Computed values

Calculations on Si₇Sb (Amm2, orthorhombic) (middle dopant pair) with GFN1-xTB (tight binding) yield an interaction energy of the pair (negative for attraction) of 0.329 eV.